Calculated properties

A neutral Ge interstitial in Ag2CaGeF8 (space group Cmmm, #65) (simulation box of 24 atoms) was studied in r²SCAN, where its largest shift of a host atom equals 1.693 Å.

Within HSE, MgGaZn2 (space group P-1, #2) is found to have a density of states within about 0.4 eV of the Fermi level of 0.294 states/eV per atom.

Within GGA-PBEsol, Sn3Cu2 (space group P6_3/mmc, #194) is found to have a density of states within about 0.4 eV of the Fermi level of 0.401 states/eV per atom.

Within r²SCAN, Co substituting for Ru (site 2 of 2) in Ru2Si (space group Pnma) (1 in 16) is found to have a density of states within about 0.4 eV of the Fermi level of 0.756 states/eV per atom.

Within r²SCAN, the (110) surface plane of Al5IrFe4 (space group P4/mmm, #123) (thickness t = 8.2 Å) is found to have a surface energy of 1.44 J/m².

Within PET-OMat-S (machine-learned potential), AuMn2N (space group R-3m, #166) is found to have a bulk modulus of 144 GPa.

Within optB86b-vdW, the (110) surface of ScHfRhCo (space group F-43m) (4.5 Å film) (remark: doubtful: it includes the strain energy of another functional's geometry) is found to have a surface energy of 1.81 J/m².

Within r²SCAN-L, a neutral vacancy on the Na sublattice (site 1 of 3) in HgNa3F6 (space group R3, #146) (simulation box of 30 atoms) (remark: doubtful: the average over energy may be far from the value at the Fermi level itself, and can even change the other way) is found to have a density of states within about 0.4 eV of the Fermi level of 0.568 states/eV per atom.

Within N12, the (100) surface plane of NiTaGe (space group Pnma, #62) (thickness t = 9.3 Å) (remark: doubtful: it includes the strain energy of another functional's geometry) is found to have a surface energy of 2.98 J/m².

IrRu9 (space group P-6m2, #187) was studied in GGA-PBEsol, where its elastic constant C44 equals 196.1 GPa and its Poisson's ratio (Hill average) equals 0.250.

A neutral Zn antisite on the Te site (site 2 of 3) in Zn5HgS3Te3 (space group P3m1, #156) (36-atom cell, chemical potentials of the pure elements) was studied in vdW-DF-cx (remark: doubtful: it includes the strain energy of another functional's geometry), where its defect formation energy equals 3.52 eV.

zinc tin antimonide (space group I-42d, #122) was studied in r²SCAN, where its calculated gap between filled and empty levels equals 0.178 eV.